First-principles data

- Fe₆Pd (R3̄, No. 148): r2SCAN largest atomic moment 2.91 μB, magnetisation 2.29 T, size of the spin polarisation at Fermi level 56 %, lead of parallel spins over the best other order 231 meV per magnetic atom
- Nb₅O₇ (P4/mmm, No. 123): r2SCAN formation energy -2.48 eV per atom
- TcMn4OsZn2C (Pmmm): r²SCAN with spin-orbit coupling in second variation orbital moment of the most magnetic atom in r2SCAN -0.001 μB
- CrHf₃₁N₁₆ (Pm, No. 6), double counting: following, bands: pbesol, kelvin: 600: PBEsol+DMFT at 600 K magnetic ions' share of the states at the poorer edge of the gap by DMFT, taken as 0 if there is no gap or a wide band sets it 0.00 %
- MnNbN (P4/nmm, No. 129), element: N, hole: whole: r²SCAN, with a whole hole (remark: may be 1 to 2 eV off in a magnet with no gap) first inflection of the N K edge with a whole hole 397.7 eV, first peak of the N K edge with a whole hole 399.4 eV, tallest peak of the N K edge with a whole hole 399.4 eV
- LaF₃ (lanthanum fluoride) (Fm3̄m, No. 225): r2SCAN magnetic moment 0.00 μB per atom
- TiVSi₄ (Amm2, No. 38): r2SCAN density 4.34 g/cm³, energy above competing phases 105 meV/atom, cohesive energy 5.07 eV/atom, states at Fermi level 0.45 per eV per atom
- Tl4SiO4 (P42/n): r2SCAN density 8.20 g/cm³, energy above competing phases 57 meV/atom, cohesive energy 4.17 eV/atom
- ScGa₂CrSe₆ (P2₁/m, No. 11): PET-OMat, harmonic, on a structure that the potential relaxed and DFT didn't lowest optical phonon at Γ (negative if imaginary) by a learned potential 24 cm⁻¹, highest phonon at Γ without the LO shift by a learned potential 286 cm⁻¹, lowest phonon among the waves that double the cell (negative if imaginary) by a learned potential 22 cm⁻¹, most imaginary phonon (negative, or 0 if there is none) by a learned potential 0 cm⁻¹, top of the phonon spectrum by a learned potential 291 cm⁻¹, mean phonon frequency by a learned potential 156 cm⁻¹
- LiSrCl3 (Cmcm): r²SCAN0 volume 22.4 Å³ per atom
- Mg3(BO3)2 (Pnnm): diffusion Monte Carlo on cohesion (with LDA's fixed nodes) cohesive energy by diffusion Monte Carlo 5.94 eV per atom
- MnMoTeO₆ (P2₁2₁2, No. 18): r2SCAN bulk modulus 56 GPa
- LiScGeS₄ (Pnma, No. 62): G0W0 from r²SCAN computed excess of the least direct gap over the band gap by G0W0, before the exciton 0.01 eV
- ScHf(CN₂)₂N (P3c1, No. 158): r²SCAN+rVV10 volume 12.7 Å³ per atom
- Be₆Al₂O₉ (P3̄1m, No. 162): HSE06 formation energy -2.90 eV per atom
- In₅Al₇O₁₈ (Cm, No. 8): HSE06 computed least direct gap 4.60 eV, density 5.13 g/cm³, energy above competing phases 48 meV/atom